First-principles data

At the r2SCAN+rVV10 level, a vacuum-separated Hf0.5Zr0.5O2 (011) slab containing 8 cation layers and constructed from the monoclinic structure (space group P21/c) (Hf and Zr in alternate planes, bare) (remark: the same calculation in HSE06 missed its lab check; the k-mesh can miss a band edge) shows an IP (bulk VBM, average of both sides) of 6.31 eV.
At the r2SCAN+rVV10 level, a polar o-phase (Pca21) HfO2 (001) film with 6 layers of metal ions and vacuum on both sides (polar axis c, with 2 H2O taken up on each face and 1 × (H⁺ taken off on the positive face and H⁺ added on the negative face) per 26 Å² cell) (remark: not checked against measurements; sensitive to the arrangement of H; the k-mesh can miss a band edge) shows an ionisation potential at the positive polar surface of 6.03 eV, an ionisation potential at the negatively polarised face of 5.27 eV, an EA of the positively polarized surface of 1.40 eV, an electron affinity χ of the negatively poled surface of 0.64 eV and a computed E_gap (counting any surface states) of 4.63 eV.
At the HSE06 on r2SCAN+rVV10 geometries level, a vacuum-separated ZrO2 (001) slab containing 6 cation layers and constructed from the monoclinic structure (space group P21/c) (with 1 × (O replaced by 2 F) on each face per 27 Å² cell) (remark: this method missed its lab check; the k-mesh can miss a band edge) shows an IP (bulk VBM, average of both sides) of 8.45 eV.